Computed values

With r2SCAN, we obtain for fcc Cu Σ3(112)[1-10] symmetrical tilt grain boundary with H solute (area per solute atom of 0.63 nm²) (remark: this method missed its lab check) a solute binding energy at the most stable site relative to an interstitial site in bulk Cu, negative if bound of -0.07 eV.